RPBE gives In5Sn2Bi5 (#12) (remark: on (31−3)) a double layer's capacitance in RPBE of 15.6 μF/cm² and a potential of zero charge in RPBE of -0.92 V.

the study of doping limits (r²SCAN+rVV10, against HSE06's band edges) predicts that ordered Mg0.6Hg0.4Se (#119) has a n-type doping limit below the conduction-band bottom of -0.22 eV, a p-type doping limit above the valence-band top of 0.15 eV and a lower doping limit of -0.22 eV.

r²SCAN+rVV10, averaged at 300 K predicts that wurtzite-stannite Cu2CdGeS4 has a mean hole mass of 1.00 mₑ.

r2SCAN meta-GGA gives the (20-1) facet of Nb5Se2S2 (#12) a work function of 3.63 eV.